Within r²SCAN+rVV10 shifted to the HSE06 gap, Na2TlSbCl6 (space group R3, no. 146) is found to have a n(E ⊥ c) at 589 nm of 2.01 and a refractive index at 589 nm for light polarized along c of 1.99.

Ca2FeMoO6 (space group C2/m, no. 12) was studied in r²SCAN+U shifted to the HSE06 gap, where its refractive index at 589 nm for light polarized along c equals 1.52, its refractive index at 589 nm for light polarized along b equals 1.72 and its refractive index along a* (λ = 589 nm) equals 2.54.

Within r²SCAN+rVV10 shifted to the HSE06 gap, NpBrCl2 (space group Cc) is found to have a refractive index at 589 nm in a direction 7° from the a axis of 1.82, a refractive index at 589 nm for light polarized along b of 1.85 and a principal refractive index at 589 nm (axis nearly normal to the ab plane) of 1.97.

Within r²SCAN shifted to the HSE06 gap, FeMo2S4 (space group C2/c) is found to have a refractive index (589 nm, 41° from c) of 3.64, a refractive index at 589 nm in a direction 16° from the a axis of 4.09 and a refractive index at 589 nm for light polarized along b of 5.09.

LiMgScF6 (space group P42nm, no. 102) was studied in r²SCAN shifted to the HSE06 gap, where its n(E ⊥ c) at 589 nm equals 1.43 and its refractive index at 589 nm for light polarized along c equals 1.46.

Within r²SCAN shifted to the HSE06 gap with spin–orbit coupling, Tl2Sr3Br8 (space group C2/m, no. 12) is found to have a refractive index at 589 nm normal to the ab plane of 1.83, a refractive index at 589 nm for light polarized along b of 1.84 and an index of refraction for a-polarized light (589 nm) of 1.85.

orthorhombic yttrium indium oxide was studied in r²SCAN shifted to the HSE06 gap, where its index of refraction for a-polarized light (589 nm) equals 2.04, its refractive index at 589 nm for light polarized along b equals 2.00 and its refractive index at 589 nm for light polarized along c equals 2.04.

KNpI6 (space group C2/m) was studied in r²SCAN+rVV10 shifted to the HSE06 gap, where its refractive index at 589 nm for light polarized along b equals 1.87, its principal refractive index at 589 nm (axis nearly normal to the ab plane) equals 2.05 and its refractive index at 589 nm in a direction 4° from the a axis equals 2.22.

barium manganese tantalate (Ba3MnTa2O9) (space group P-3m1, no. 164) was studied in r²SCAN+U shifted to the HSE06 gap, where its n(E ⊥ c) at 589 nm equals 2.12 and its refractive index at 589 nm for light polarized along c equals 2.10.

Within r²SCAN shifted to the HSE06 gap with spin–orbit coupling, Rb3La2BiSe6 (space group C2/m, no. 12) is found to have a refractive index at 589 nm normal to the ab plane of 2.55, a refractive index at 589 nm for light polarized along b of 2.84 and an index of refraction for a-polarized light (589 nm) of 2.84.

GaTiSbO6 (space group P42nm, no. 102) was studied in r²SCAN shifted to the HSE06 gap, where its n(E ⊥ c) at 589 nm equals 2.10 and its refractive index at 589 nm for light polarized along c equals 2.24.

Rb2KSbF6 (space group R3) was studied in r²SCAN shifted to the HSE06 gap, where its n(E ⊥ c) at 589 nm equals 1.55 and its refractive index at 589 nm for light polarized along c equals 1.53.

Within r²SCAN shifted to the HSE06 gap, YAlIrO6 (space group P-31c) is found to have a n(E ⊥ c) at 589 nm of 3.40 and a refractive index at 589 nm for light polarized along c of 2.95.

Within r²SCAN+rVV10 shifted to the HSE06 gap, C26H16N8O2 (space group P-1, no. 2) is found to have a refractive index (589 nm, 41° from c) of 1.32, a refractive index at 589 nm in a direction 34° from the a axis of 2.02 and a real part of the refractive index at 589 nm with the electric field 42° off the b axis of 3.32.

Fr2RbCoF6 (space group Immm, no. 71) was studied in r²SCAN+U shifted to the HSE06 gap, where its index of refraction for a-polarized light (589 nm) equals 1.59, its refractive index at 589 nm for light polarized along b equals 1.59 and its refractive index at 589 nm for light polarized along c equals 1.57.

Within r²SCAN shifted to the HSE06 gap, P4ON6 (space group Pc) is found to have a refractive index (589 nm, 51° from c) of 1.81, a refractive index at 589 nm for light polarized along b of 1.83 and a refractive index at 589 nm in a direction 33° from the a axis of 1.90.

Within r²SCAN+rVV10 shifted to the HSE06 gap, Tl3Nd2NpS6 (space group C2/m, no. 12) is found to have a refractive index at 589 nm normal to the ab plane of 2.70, an index of refraction for a-polarized light (589 nm) of 2.93 and a refractive index at 589 nm for light polarized along b of 2.94.

Within r²SCAN shifted to the HSE06 gap with spin–orbit coupling, Bi3Mg2Sb3O14 (space group R-3m) is found to have a n(E ⊥ c) at 589 nm of 2.27 and a refractive index at 589 nm for light polarized along c of 2.25.

Within r²SCAN+rVV10 shifted to the HSE06 gap, AgNpCl6 (space group C2/m) is found to have a refractive index at 589 nm in a direction 33° from the a axis of 1.95, a refractive index (589 nm, 53° from c) of 2.15 and a refractive index at 589 nm for light polarized along b of 2.28.

Within r²SCAN shifted to the HSE06 gap, BaNbF6 (space group R-3m) is found to have a n(E ⊥ c) at 589 nm of 1.62 and a refractive index at 589 nm for light polarized along c of 1.64.

C14H10N2NiO4S4 (space group P-1, no. 2) was studied in r²SCAN+rVV10 shifted to the HSE06 gap, where its real part of the refractive index at 589 nm with the electric field 39° off the b axis equals 1.75, its refractive index at 589 nm in a direction 44° from the a axis equals 2.13 and its real part of the refractive index at 589 nm with the electric field 57° off the b axis equals 2.98.

ordered TlI0.4Br0.6 (space group C2/m, no. 12) was studied in r²SCAN+rVV10 shifted to the HSE06 gap, where its refractive index at 589 nm for light polarized along b equals 2.42, its refractive index (589 nm, 16° from c) equals 2.45 and its refractive index at 589 nm in a direction 20° from the a axis equals 2.46.

C10H24BrN2NaO5 (space group C2, no. 5) was studied in r²SCAN+rVV10 shifted to the HSE06 gap, where its refractive index (589 nm, 13° from c) equals 1.61, its refractive index at 589 nm in a direction 28° from the a axis equals 1.63 and its refractive index at 589 nm for light polarized along b equals 1.64.

AgIn5Te4Se4 (space group P-42m, no. 111) was studied in r²SCAN+rVV10 shifted to the HSE06 gap, where its n(E ⊥ c) at 589 nm equals 3.17 and its refractive index at 589 nm for light polarized along c equals 3.35.

Within r²SCAN+rVV10 shifted to the HSE06 gap, CsAgIn2Cl8 (space group R-3, no. 148) is found to have a n(E ⊥ c) at 589 nm of 1.81 and a refractive index at 589 nm for light polarized along c of 1.79.

Within r²SCAN shifted to the HSE06 gap, lanthanum calcium borate (CaLa2B10O19) (space group C2, no. 5) is found to have a refractive index at 589 nm for light polarized along b of 1.64, a refractive index at 589 nm in a direction 40° from the a axis of 1.65 and a refractive index (589 nm, 41° from c) of 1.69.

Within r²SCAN shifted to the HSE06 gap, tantalum dioxyfluoride (TaO2F) (space group Imma, no. 74) is found to have an index of refraction for a-polarized light (589 nm) of 1.91, a refractive index at 589 nm for light polarized along b of 2.11 and a refractive index at 589 nm for light polarized along c of 1.81.

Within r²SCAN+U shifted to the HSE06 gap, β-triuranium octoxide is found to have an index of refraction for a-polarized light (589 nm) of 2.21, a refractive index at 589 nm for light polarized along b of 2.33 and a refractive index at 589 nm for light polarized along c of 2.23.

Within r²SCAN shifted to the HSE06 gap, Os2As3P (space group Pm) is found to have a refractive index at 589 nm for light polarized along b of 4.29, a principal refractive index at 589 nm (axis nearly normal to the ab plane) of 4.76 and a refractive index at 589 nm in a direction 6° from the a axis of 4.75.

Within r²SCAN+rVV10 shifted to the HSE06 gap, CsYCoS3 (space group Cmcm, no. 63) is found to have an index of refraction for a-polarized light (589 nm) of 2.39, a refractive index at 589 nm for light polarized along b of 2.12 and a refractive index at 589 nm for light polarized along c of 2.46.

BaPbBe2F8 (space group C2/m) was studied in r²SCAN shifted to the HSE06 gap with spin–orbit coupling, where its refractive index at 589 nm in a direction 5° from the a axis equals 1.53, its refractive index at 589 nm for light polarized along b equals 1.54 and its principal refractive index at 589 nm (axis nearly normal to the ab plane) equals 1.56.

Ba2La2NiW2O12 (space group R-3m, no. 166) was studied in r²SCAN+U shifted to the HSE06 gap, where its n(E ⊥ c) at 589 nm equals 2.25 and its refractive index at 589 nm for light polarized along c equals 2.17.